Computed values

| Formula | System | Theory | Remark | Result |
|---|---|---|---|---|
| a 7-layer stack of WSe2 in AbA BcB CaC AbA BcB CaC AbA stacking | sites lettered from the bottom, anions in capitals | optB86b-vdW | not checked against measurements | out-of-plane distance between the interfacial atomic planes of layers 1 and 2 from the bottom 3.196 Å; out-of-plane distance between the interfacial atomic planes of layers 2 and 3 from the bottom 3.196 Å; out-of-plane distance between the interfacial atomic planes of layers 3 and 4 from the bottom 3.197 Å; out-of-plane distance between the interfacial atomic planes of layers 4 and 5 from the bottom 3.197 Å; out-of-plane distance between the interfacial atomic planes of layers 5 and 6 from the bottom 3.196 Å; out-of-plane distance between the interfacial atomic planes of layers 6 and 7 from the bottom 3.197 Å |
| 5-layer stack of WS2 in AbA BcB AbA BcB CbC stacking | stacking listed bottom to top, anions in uppercase | LDA | not checked against measurements | out-of-plane distance between the interfacial atomic planes of layers 1 and 2 from the bottom 2.936 Å; out-of-plane distance between the interfacial atomic planes of layers 2 and 3 from the bottom 2.942 Å; out-of-plane distance between the interfacial atomic planes of layers 3 and 4 from the bottom 2.942 Å; out-of-plane distance between the interfacial atomic planes of layers 4 and 5 from the bottom 2.948 Å |